Mo substituting for Al at the Σ5 (310)[001] symmetric tilt grain boundary in θ-CuAl2, solute coverage 1.1 atoms/nm² by RPBE (remark: not checked against measurements; may include another fault beside the boundary) => E_seg at the most stable site vs. the same site type in bulk CuAl2 (negative if bound) -0.50 eV